Calculated properties

DFT (r2SCAN) gives TiRhPt4 [#12] an elastic constant C44 of 101 GPa, an elastic constant C55 of 98.8 GPa, an elastic constant C66 of 107 GPa, an elastic constant C15 of 29.2 GPa, an elastic constant C25 of -32.8 GPa and an elastic constant C35 of 2.3 GPa. DFT (r2SCAN) predicts that Ca4ScNb3N8 [#166] has an elastic constant C11 of 398 GPa, an elastic constant C12 of 94.1 GPa, an elastic constant C13 of 91.1 GPa, an elastic constant C33 of 389 GPa, an elastic constant C44 of 138 GPa and an elastic constant C14 of -12.0 GPa.